Compound & Space group & Case & Method & Remark & Result & expt. \\
\hline
SiO$_{2}$ & P6$_{2}$22 & -4.5% [1-100] uniaxial strain & DFT (PBEsol) & doubtful & hole effective mass m$_{h}$* harmonically averaged over directions 2.323 m_0 & - \\
face-centered cubic Ir & - & - & DFT (PBEsol) & - & bulk modulus K 388 GPa & bulk modulus 357 GPa \\
HfSi$_{5}$N$_{8}$ & F-43m & - & PET-OMAD-S (machine-learned potential) & - & VRH shear modulus G 131.0 GPa; Hill-averaged Young's modulus 340.6 GPa; C$_{11}$ 384.1 GPa; C$_{12}$ 234.2 GPa; C$_{44}$ 190.3 GPa & - \\
CsFe2F5 & C2/c & - & r2SCAN meta-GGA & - & largest local magnetic moment (spin contribution) 3.710 μ_B & - \\
Lu$_{2}$Mn$_{2}$BiO$_{7}$ & Cmc2$_{1}$ & - & PBE+U & - & cell volume per atom 13.3 A^3/atom & - \\
CaO$_{2}$ & I4/mmm & - & DFT-LDA & - & effective mass of electrons 1.30 m_0 & - \\
B-phase VO$_{2}$ & - & (100)-plane biaxial strain: -1% & DFT (PBE) & - & N(E) within ~0.4 eV of E$_{F}$ 0.411 states/eV per atom; spin polarization near the Fermi level 91.54 %; largest local magnetic moment (spin contribution) 0.879 μ_B; strain energy per atom 2.040 meV/atom; mean in-plane normal stress in the tension-positive convention -2.877 GPa & - \\
Sr$_{2}$BiTaO$_{6}$ & Pmm2 & keeping the Ca$_{2}$BiTaO$_{6}$ lattice & rVV10 & - & calculated VBM–CBM gap 1.57 eV & - \\
TiOsP & P-62m & - & r2SCAN meta-GGA & - & calculated VBM–CBM gap 0.00 eV & band gap 0 eV (C22 (Fe2P type), a metal, no gap) \\
Mg$_{2}$MnVO$_{6}$ & P4/mmm & - & DFT (PBEsol) & - & net magnetic moment μ 0.27 Bohr magnetons per atom & - \\
AsNbSe$_{2}$Te$_{2}$ & P-6m2 & - & DFT (PBEsol) & doubtful: it includes the strain energy of another functional's geometry & formation energy per atom -0.33 eV atom⁻¹ & - \\
Na$_{6}$PBi & P-6m2 & - & DFT (PBE) & without LO-TO splitting & maximum zone-center phonon frequency (no LO-TO splitting) 210 cm⁻¹ & - \\